formula  system  functional  remark  result
MgCp2 adsorbed on fluorinated monoclinic HfO2(001), with 7.6 bridging F per nm²  coverage 0.95 per nm², intact  r²SCAN+rVV10  partly dissociated, with a bond stretched by over 18%; one of several forms of this termination; the surface is metastable, as it has a lower form  minimum C-Hf distance between adsorbate C and surface Hf 2.49 Å; minimum Mg-O distance between adsorbate Mg and surface O 1.98 Å; largest change in d(Mg–C) from the free to the adsorbed molecule 0.859 Å; largest change in carbon-carbon bond length on adsorption -0.032 Å
adsorbed HCHO on Hf/N-terminated HfN(100)  -  rev-vdW-DF2  the program warned about an electronic state  nearest surface Hf distance from adsorbate C 2.36 Å; nearest surface Hf distance from adsorbate O 1.96 Å; d_C–H of the adsorbed species 1.11 Å; d_C–O of the adsorbed species 1.46 Å